crystal; space group; case; functional; remark; a_iso(⁹¹Zr) [MHz]
monoclinic zirconium(IV) oxide; -; F substitutional on O (F_O), charge 0, spin 1/2, on the O site with 3 Zr at a mean 2.09 Å, about C1 symmetry, nucleus: Zr with 7 O at 2.03 to 2.29 Å, 3.95 Å from the atom with the most spin; r2SCAN on HSE06 geometries; "hardly checked against measurements for such a metal; much of the isotropic part may be the PAW potential's error; the isotropic part is numerically unsure by about 3 MHz; the orbital term is left out, and may be large; the isotropic part lacks core polarization; in a test radical the isotropic part was over 25% off the all-electron value"; 6.43
hafnium zirconate; Pc; O-O pair (O_i–O_i), polar orthorhombic phase, Hf and Zr in alternate (001) planes, charge -1, spin 1/2, about C1 symmetry, nucleus: Zr with 9 O at 2.04 to 2.82 Å, 2.1 Å from the atom with the most spin; DD-PBE0 on HSE06 geometries; "this charge is never the stable one; the isotropic part is numerically unsure by about 3 MHz; the isotropic part lacks core polarization"; 14.4